Sc4Ni2Ga5 in P2/m, #10 by r²SCAN => E_form -0.6 eV per atom
Hf3Co8Au in P3m1 by r²SCAN => E_form -0.2 eV per atom